B19 AuCd (Pmma, orthorhombic) by r2SCAN + spin-orbit coupling (remark: not checked against measurements) → electron-phonon coupling constant λ 0.575, transport electron-phonon coupling constant λ_tr (along a) 0.584, transport electron-phonon coupling constant λ_tr (along b) 0.694, transport electron-phonon coupling constant λ_tr (along c) 0.632, logarithmic average phonon energy ω_log 5.15 meV
amorphous SiO₂ film surface with an areal OH density of 4.1/nm², reaction C2H5O* + H2O → EtOH + OH* at a full inhibitor layer of ethanol (bound by EtOH + OH* → C2H5O* + H2O; 3.4 per nm²), supercell area 1.45 nm², p_gas = 10 Pa by transition-state theory on HSE06-D3(BJ)//r2SCAN+rVV10 (remark: r2SCAN+rVV10 missed its lab check on layers' densities and losses; a lower path may exist; one patch of a glass that a learned potential made; the slab has a lower form) → log10 of the net rate per site in s⁻¹, ignoring competing reactions (150 °C) -12.0, log10 of the net rate per site in s⁻¹, ignoring competing reactions (250 °C) -9.6, log10 of the net rate per site in s⁻¹, ignoring competing reactions (350 °C) -7.9, log10 of the net rate per site in s⁻¹, ignoring competing reactions (450 °C) -6.6
the gas-phase dissociative electron attachment e⁻ + SnF2Cl2 → SnF2Cl + Cl⁻ by B2GP-PLYP-D3(BJ)//ωB97X-D3(BJ) (remark: not checked against measurements) → thermochemical threshold energy at 0 K 0.00 eV
fluorinated w-ZnO(101̄0) (11.9 F/nm²), reaction Zn* + F* + Hacnac(g) → Zn(acnac)* + HF(g) (acnac = 4-iminopent-2-en-2-olate) at a top Zn atom (originally bonded to 4 F and 1 O), 1.34 nm² supercell by r2SCAN+rVV10 (remark: not checked against measurements; the surface is metastable, as it has a lower form) → reaction energy of the ligand's uptake -0.64 eV
IGZO (InGaZnO₄) (P2/m, monoclinic), indium–oxygen divacancy (VIn–VO), ordered cations, In-site coordination 6 O (2.19 Å mean) and O-site coordination 3 In + 1 Zn (2.12 Å mean), magnetic moment 1 μB at charge +2 and 2 μB at charge +1, metastable structure in charge state +2 by hybrid DFT (HSE06) (remark: may be a broken-symmetry spin state; one charge is never the lowest (negative U); one charge would lose its carrier to a band) → transition level above valence band (+2/+1) -0.09 eV, transition level below conduction band (+2/+1) 3.11 eV
4-layer stack of H-MoTe2 in AbA BcB CbC AcA stacking, stacking notation starts at the bottom, capitals mark anions by DFT-LDA (remark: not checked against measurements) → spacing between the facing atomic planes of layers 1 and 2 (from the bottom) 3.335 Å, spacing between the facing atomic planes of layers 2 and 3 (from the bottom) 3.289 Å, spacing between the facing atomic planes of layers 3 and 4 (from the bottom) 3.335 Å
PF3 adsorbed on Ru(0001) precovered with 7.5 O per nm², 1.59 nm² cell by rev-vdW-DF2 → net Bader charge on the adsorbate 0.07 e, work function change on adsorption -0.02 eV, highest harmonic wavenumber of the adsorbate 847 cm-1
HI(ads) + O(ads) → OH(ads) + I(ads) on Si-terminated Mo₃Si(110) by rev-vdW-DF2 → I-H distance in the transition state (breaking bond) 1.72 Å, H-O distance in the transition state (forming bond) 1.69 Å, magnitude of the transition state's imaginary frequency (rigid slab) 260 cm-1, net Bader charge on the adsorbate in the transition state -1.28 e, zero-point correction to the forward barrier -0.02 eV
magnesium–sulfur neutral-atom pair in isolation, head-on impact, CM-frame energies, lowest electronic state obtained by scalar-relativistic r2SCAN (remark: not checked against measurements) → distance of closest approach (at 1000 eV) 0.388 Å, distance of closest approach (at 3000 eV) 0.2364 Å
gas-phase dissociation Al(vinyl)Cl → Al(vinyl) + Cl by PBE0-D3(BJ)//ωB97X-D3(BJ) (remark: not checked against measurements) → bond dissociation energy at 0 K 3.69 eV
θ-CuAl₂ (101)[010] STGB containing Co substituted for Al, 1.08 solute atoms/nm² by DFT (PBEsol) (remark: a lower structure of the clean boundary exists; the functionals differ on the solute's moment) → magnetic moment of the Co solute 0.00 μB
near-interface C dangling bond backed by three Si, SiO₂ on 4H-SiC(112̄0), distance 0.9 Å from interface 1 into 4H-SiC by HISS (remark: one site in one model; shallow levels aren't counted) → stable charge with the Fermi level at the VBM of 4H-SiC 0.00 e, stable charge with the Fermi level at the CBM of 4H-SiC -1 e
surface-bound CH₃O on the mixed Al/Ir-terminated (110) plane of IrAl, supercell area of 1.02 nm² by rev-vdW-DF2 → work function (5.9 per nm²) 2.90 eV, mean Bader charge per adsorbate (5.9 per nm²) -0.81 e
pristine W(110), reaction Mo(C6H6)2 → C12H11Mo* + H* (by C-H scission), surface cell area 1.13 nm² by optB88-vdW//r2SCAN+rVV10 (remark: r2SCAN+rVV10 missed its lab check on barriers; a structure isn't fully relaxed; crowded by its periodic images) → transition-state energy (relative to the separated reactants) -2.86 eV
layered hexagonal GaN alloyed with Ca and Hf (8.33% and 8.33% of the cation sublattice, respectively), flat layers imposed, no applied stress, one SQS realization with cell contents Ga₄₀Ca₄Hf₄N₄₈ by DFT (PBEsol) (remark: not checked against measurements) → energy relative to the wurtzite phase 318.0 meV per formula unit
gas-phase dissociation TaCl4(NEtMe) → TaCl4 + NEtMe by B2GP-PLYP-D3(BJ)//ωB97X-D3(BJ) (remark: not checked against measurements) → bond dissociation energy at 0 K 3.50 eV
Cu₂O(100) slab with 5.6 bridge-bonded OH per nm² (native Cu oxide model), tricarbonyl(trimethylenemethane)ruthenium adsorbed on a full inhibitor layer of butanethiol (bound by BuSH + OH* → C4H9S* + H2O; 5.6 per nm²), supercell area 1.43 nm², p_gas = 10 Pa by transition-state theory on rev-vdW-DF2//r2SCAN+rVV10 (remark: not checked against measurements; with estimated vibrations) → log10 of the equilibrium fractional coverage by the intact molecule, ignoring reactions (250 °C) -11.4
Si-Ge bond breaking by H2O in the water-solvated SiH₂(OH)-Ge(GeH₃)₃ cluster model of SiGe, extra explicit H2O: 3, medium: pure water, mechanism: direct with no adduct by ωB97M-V/C-PCM//B3LYP-D4 (remark: this method missed its lab check) → Gibbs energy of the reactant complex relative to the separated reactants (25 °C) 27.3 kJ/mol, Gibbs energy of the first transition state relative to the separated reactants (Si-O forms, Si-Ge breaks and H transfer, 25 °C) 60.9 kJ/mol, Gibbs energy of the intermediate relative to the separated reactants (with the bond broken and a new group on the center, 25 °C) 48.0 kJ/mol, Gibbs energy of the second transition state relative to the separated reactants (H transfer, 25 °C) 49.8 kJ/mol, Gibbs energy of the product complex relative to the separated reactants (25 °C) -49.1 kJ/mol
gas-phase dissociation W(NtBu)⁻ → W + NtBu⁻ by ωB97M-V//ωB97X-D3(BJ) (remark: not checked against measurements; a ground state's spin is unsure) → dissociation energy at 0 K 5.67 eV
amorphous In-Zn oxide (In:Zn = 5:1), In atom (bonded to 6 O; to 5 O without the defect; 3.43 Å from the defect) at interstitial H (charge -1; as H on metal; nearest metals In at 1.9 Å, In at 2.0 Å, In at 2.7 Å, In at 2.9 Å and In at 3.4 Å) by DFT (r2SCAN) (remark: such values missed their lab check, which had only other elements; a learned potential made the glass; usually not the lowest form at this charge; includes a lasting rearrangement of the glass) → quadrupole coupling C_Q of ¹¹⁵In 199 MHz, field-gradient asymmetry η 0.72
CsCl-type NiAl Σ3 (112)[11̄0] symmetric tilt boundary with P replacing Ni, 2.49 solute atoms/nm² by r2SCAN + Landauer transport (remark: this method missed its lab check on pure metals' clean boundaries; may not be converged) → specific resistance added to the clean boundary's 0.45 fΩ m², specific resistance 0.741 fΩ m², mean electron reflection probability 43.7 %, Landauer conductance per area 0.5894 ×10¹⁵ S/m²
product complex (PC) for NbF₅ + HCl → NbClF₄ + HF (protolysis, gas phase), multiplicity = 1 by ωB97X-D3(BJ) → Nb-F distance (bond that the reaction breaks) 2.39 Å, Nb-F Mayer bond order (bond that the reaction breaks) 0.23, H-Cl distance (bond that the reaction breaks) 2.44 Å, H-Cl Mayer bond order (bond that the reaction breaks) 0.04, Nb-Cl distance (bond that the reaction forms) 2.35 Å, Nb-Cl Mayer bond order (bond that the reaction forms) 0.97
gas-phase reaction Ti(NHtBu)(OMe)3 → Ti(NH2)(OMe)3 + Me2C=CH2 by transition-state theory on ωB97M-V//PBE0-D3(BJ) (remark: not checked against measurements) → log10 of the high-pressure rate constant in s⁻¹ (200 °C) -18.7, log10 of the high-pressure rate constant in s⁻¹ (300 °C) -13.1, log10 of the high-pressure rate constant in s⁻¹ (400 °C) -9.1
wurtzite AlN, (0001) film at +1% biaxial strain, lowest unconstrained path found for polarization reversal in 48 formula units by r2SCAN+rVV10 → volume per cation site (at the transition state) 21.30 Å³, c/a ratio (at the transition state) 1.597, calculated band gap (at the transition state) 4.30 eV